Calculations on monoclinic FeO (P2₁/c, monoclinic) with r2SCAN+U yield a formation energy per atom of -1.4 eV atom⁻¹. In experiments on FeO (wüstite, Fm-3m), the formation enthalpy is -272 kJ/mol (298.15 K, actual composition about Fe0.95O).
With r2SCAN+rVV10, we obtain for tetragonal HgZrTeO₆ (P4₂nm, tetragonal) a formation energy per atom of -1.8 eV atom⁻¹.
Calculations on Cs3Fe4(PO4)4 (P1) with r2SCAN meta-GGA yield a formation energy per atom of -2.1 eV atom⁻¹.
With r2SCAN meta-GGA, we obtain for tetragonal ScRe₃Si₈ (P4/mmm, tetragonal) a formation energy per atom of -0.2 eV atom⁻¹.
Calculations on orthorhombic Sr₄N₂Cl₅ (Immm, orthorhombic) with r2SCAN+rVV10 yield a formation energy per atom of -2.2 eV atom⁻¹.
With r2SCAN+rVV10, we obtain for monoclinic Cu₂F₅ (C2/c, monoclinic) a formation energy per atom of -1.8 eV atom⁻¹.
With r2SCAN meta-GGA, we obtain for Mn2CoAl (F-43m) a formation energy per atom of -0.3 eV atom⁻¹.
Calculations on Na2BeH4 (P-3m1) with r2SCAN meta-GGA yield a formation energy per atom of -0.3 eV atom⁻¹.